Simulation summary

| Crystal | Space group | Case | Method | Computed energy band gap [eV] |
|---|---|---|---|---|
| RuB | P63/mmc | (10-10) surface, 9.8 Å film | HSE | 0.00 |
| monoclinic intermetallic Ba$_3$Pd$_7$In$_2$ | C2/m, #12 | (100)-oriented surface, slab thickness = 14.0 Å | HSE | 0.00 |
| intermetallic CaPt$_2$Ga$_2$ | - | (100) film, thickness: approx. 8 Å, indexing: ordered cell, substitution: Ba for outermost Ca | HSE | 0.00 |
| Sr3PdCu | - | (010) film, about 8 Å thick (on the ordered crystal's own axes), with Ba for the outermost Sr | HSE | 0.00 |
| monoclinic As$_4$O$_2$Se$_3$S | Cm, #8 | - | r2SCAN+rVV10 | 1.10 |
| monoclinic intermetallic TaW$_5$ | C2/m, #12 | (100)-oriented surface, slab thickness = 19.0 Å | BEEF-vdW | 0.00 |
| Cs3Rb2AuBiSb | R3m | - | DD-PBE0 | 1.19 |
| monoclinic Cd$_3$O$_2$S | Cc, #9 | (010)-oriented surface, slab thickness = 11.3 Å | HSEsol | 1.62 |